Simulation summary

Formula	Space group	System	Functional	Remark	Result
monoclinic Nb2SeS3Br4	Cm	atomically thin sheet, 2 monolayers	PBE+D3(BJ)	doubtful	harmonic average of the effective mass of holes over crystal directions 3.535 m₀
In5AlTe6	-	atomically thin sheet	r²SCAN	-	a-axis lattice constant 4.291 Å; b 11.36 Å; mean nearest-neighbour distance 2.766 Å; thickness between the outermost atoms 5.619 Å; average distance between Al and its 4 nearest neighbours 2.686 Å